Computed values

Compound & Space group & Case & Method & Result \\
\hline
trigonal Y3AsTe2 & P-3m1 & - & r²SCAN+SOC & density of states N(E) averaged over approximately EF ± 0.2 eV 0.445 states/eV per atom \\
L12 PdCu3 & Pm-3m & - & HSE03 & density of states N(E) averaged over approximately EF ± 0.2 eV 0.253 states/eV per atom \\
SrZn2InSi & I4mm & - & LAK & density of states N(E) averaged over approximately EF ± 0.2 eV 0.210 states/eV per atom \\
tetragonal TaRhAu2 & P4/mmm & on the lattice of TaRhNi2 & DFT-PBEsol & density of states N(E) averaged over approximately EF ± 0.2 eV 1.117 states/eV per atom; average band velocity magnitude at EF 2.655 10⁵ m/s; Drude plasma energy ħω_p averaged over directions 4.998 eV; Drude ħω_p (ab-plane component) 4.986 eV; Drude ħω_p (c-axis component) 5.022 eV; directionally averaged resistivity–mean free path product 7.499 10⁻¹⁶ Ω m² \\
tetragonal SrCaLa2Pt & P4/mmm & - & DFT-HSE06 & density of states N(E) averaged over approximately EF ± 0.2 eV 0.847 states/eV per atom \\
hexagonal Sr2ZnCuAs2 & P-6m2 & - & BLYP & density of states N(E) averaged over approximately EF ± 0.2 eV 0.566 states/eV per atom \\
orthorhombic Y2Ir2In & Immm & - & DFT-r2SCAN & density of states N(E) averaged over approximately EF ± 0.2 eV 0.644 states/eV per atom \\
tetragonal InSn & P4/mmm & at 3 GPa & DFT-r2SCAN & density of states N(E) averaged over approximately EF ± 0.2 eV 0.467 states/eV per atom; average band velocity magnitude at EF 12.51 10⁵ m/s \\
trigonal Mg2SnTe3 & P-3m1 & - & DFT-PBEsol & density of states N(E) averaged over approximately EF ± 0.2 eV 0.048 states/eV per atom; Voigt–Reuss–Hill shear modulus 26.90 GPa; Hill-averaged Young's modulus 68.08 GPa; single-crystal elastic constant C11 81.35 GPa; single-crystal elastic constant C12 29.11 GPa; single-crystal elastic constant C13 34.22 GPa \\
NbPt2 & Immm & +1.5% shear strain between [100] and [001] & DFT-PBEsol & density of states N(E) averaged over approximately EF ± 0.2 eV 0.532 states/eV per atom; average band velocity magnitude at EF 6.270 10⁵ m/s; strain energy 0.897 meV/atom; σ_shear 1.242 GPa \\
VWP2 & Pmc21 & - & DFT-HSE06 & density of states N(E) averaged over approximately EF ± 0.2 eV 0.438 states/eV per atom \\
rhombohedral Mo2SnN & R3m & - & DFT-HSE06 & density of states N(E) averaged over approximately EF ± 0.2 eV 0.563 states/eV per atom; average band velocity magnitude at EF 3.854 10⁵ m/s \\